Simulation summary

Sn6GeSi5 (P3m1)
functional: SOGGA
volume per atom: 26.7 Å³/atom

Pt6HfY (No. 65), Cmmm order
functional: PBEsol
volume per atom: 16.2 Å³/atom